First-principles data

## WS2, W primary knock-on atom (PKA), 2H phase, CN = 6 (S), 150-atom supercell, T = 0 K, r2SCAN+rVV10 lattice parameters, v₀ ∥ [-1 0.73 0.27 -0.02], 55° from a bond axis, miss distance 0.8 Å to the W atom 3.1 Å ahead, single MD trajectory, 51.4 eV PKA
r2SCAN results
remark: not checked against measurements
maximum potential energy along the trajectory relative to the perfect crystal: 39.12 eV

## GaP (F-43m, No. 216), P primary knock-on atom (PKA), single 14.3 eV recoil event, 4 Ga nearest neighbours, 144-atom supercell at 0 K, initial velocity ~3° from [-1-1-1] and 3° from the vector to one of those neighbours, aimed to miss the Ga atom 2.4 Å ahead by 0.1 Å
r2SCAN molecular dynamics results
remark: the pseudopotentials are a few % off in the closest collision
potential energy relative to the perfect crystal at 433.7 fs: 9.78 eV
potential energy relative to the perfect crystal at 651.13 fs: 9.29 eV

## HfO2, O primary knock-on atom (PKA), baddeleyite-type monoclinic cell, a < b < c, β = 99°, recoil atom bonded to 4 Hf, 192-atom supercell at 0 K, PKA direction [-0.2 -0.29 -1], 33° off the direction to a bonded neighbour, impact parameter 0.9 Å to the O atom 2.5 Å ahead, single trajectory, PKA energy 42.8 eV
RPBE on r2SCAN geometries results
remark: not checked against measurements
maximum potential energy along the trajectory relative to the perfect crystal: 29.10 eV

## Sb2Te3, Te primary knock-on atom (PKA), tetradymite structure, PKA bonded to 3 Sb, 140-atom supercell at 0 K, r2SCAN+rVV10 lattice, recoil along [0.93 -1 0.07 0.06], 19° from the nearest bond direction, impact parameter 1.0 Å with the Sb atom 2.8 Å ahead, single trajectory at 18.8 eV recoil energy
RPBE on r2SCAN geometries results
remark: not checked against measurements
maximum potential energy along the trajectory relative to the perfect crystal: 10.89 eV

## BN (F-43m, No. 216), B primary knock-on atom (PKA), E_PKA = 35.7 eV, one run, T = 0 K, 184 atoms, CN = 4 (N), initial velocity ≈3° off [100] and 53° off the PKA→bonded neighbor vector, impact parameter b = 0.2 Å to B 3.6 Å ahead
r2SCAN molecular dynamics results
potential energy relative to the perfect crystal at 22.55 fs: 22.67 eV
potential energy relative to the perfect crystal at 34.87 fs: 26.52 eV
potential energy relative to the perfect crystal at 51.11 fs: 24.60 eV
potential energy relative to the perfect crystal at 77.44 fs: 23.86 eV
potential energy relative to the perfect crystal at 115.86 fs: 23.62 eV
potential energy relative to the perfect crystal at 172.32 fs: 21.52 eV

## AlAs (F-43m, No. 216), As primary knock-on atom (PKA), single 17.2 eV recoil along [0.17 -1 0.01] in a 144-atom cell at 0 K, 4-fold Al coordination, launched 48° from the vector to a bonded neighbour, initial line of flight passing 1.6 Å from the Al atom 4.4 Å ahead
r2SCAN molecular dynamics results
potential energy relative to the perfect crystal at 61.28 fs: 10.49 eV
potential energy relative to the perfect crystal at 93.47 fs: 12.08 eV
potential energy relative to the perfect crystal at 137.3 fs: 12.97 eV
potential energy relative to the perfect crystal at 200.6 fs: 11.86 eV
potential energy relative to the perfect crystal at 302.87 fs: 12.26 eV
potential energy relative to the perfect crystal at 453.83 fs: 10.83 eV

## ordered In0.5Ga0.5As, Ga primary knock-on atom (PKA), ZB with CuAu ordering, 4 As nearest neighbours, 144-atom cell, 0 K, PKA direction [-0.61 -1 0.69], 12° off the nearest-neighbour bond, straight-line miss distance 0.5 Å at the As atom 2.4 Å ahead, single run at 15.7 eV
PBEsol on r2SCAN geometries results
remark: not checked against measurements
maximum potential energy along the trajectory relative to the perfect crystal: 11.17 eV

## InGaZnO4, O primary knock-on atom (PKA), layered Ga/Zn-ordered phase, b < a < c, coordinated to 1 Ga + 3 In, 182 atoms, T = 0 K, direction about 3° from [100] at 62° to the closest bond, passing 0.9 Å from the In atom 3.9 Å along the path, one run at 14.3 eV recoil
r2SCAN molecular dynamics results
remark: may be off, as a trajectory didn't conserve energy well; may depend on the k-points and the cell's size
potential energy relative to the perfect crystal at 28.67 fs: 9.96 eV
potential energy relative to the perfect crystal at 41.55 fs: 9.87 eV
potential energy relative to the perfect crystal at 63 fs: 10.88 eV
potential energy relative to the perfect crystal at 95.78 fs: 10.57 eV
potential energy relative to the perfect crystal at 140.78 fs: 9.92 eV
potential energy relative to the perfect crystal at 208.27 fs: 9.35 eV

## WSe2, Se primary knock-on atom (PKA), 2H, atom with 3 W neighbours, 168-atom supercell, 0 K, lattice constants from r2SCAN+rVV10, PKA direction ≈3° from [11-20], 47° from the direction to a bonded neighbour, path passing 0.2 Å from the Se atom 3.3 Å along it, one MD run with a 29.7 eV PKA
r2SCAN molecular dynamics results
potential energy relative to the perfect crystal at 60.79 fs: 16.31 eV
potential energy relative to the perfect crystal at 91.85 fs: 20.90 eV
potential energy relative to the perfect crystal at 141.93 fs: 23.43 eV
potential energy relative to the perfect crystal at 206.41 fs: 18.80 eV
potential energy relative to the perfect crystal at 308.83 fs: 18.34 eV
potential energy relative to the perfect crystal at 465.91 fs: 18.49 eV

## Si2N2O, Si primary knock-on atom (PKA), sinoite-type, c < b < a setting, N_3O_1 site, 200-atom supercell, 0 K, PKA directed ~3° from a back-bond direction pointing away from that neighbour, 68° from a nearest-neighbour bond direction, 81° to the c axis, impact parameter 1.6 Å to the N atom 0.7 Å ahead, one run with a 42.8 eV PKA
RPBE on r2SCAN geometries results
remark: not checked against measurements
maximum potential energy along the trajectory relative to the perfect crystal: 32.49 eV

## GaN (P6_3mc, No. 186), N primary knock-on atom (PKA), wurtzite, PKA bonded to 4 Ga, 192-atom supercell at 0 K, launched away from a bonded neighbor about 3° off that bond axis, 68° from the direction to a bonded neighbor, 107° from the c axis, impact parameter 1.4 Å with the N atom 4.3 Å ahead, single trajectory at a PKA energy of 17.2 eV
HSE06 on r2SCAN geometries results
remark: not checked against measurements
maximum potential energy along the trajectory relative to the perfect crystal: 14.11 eV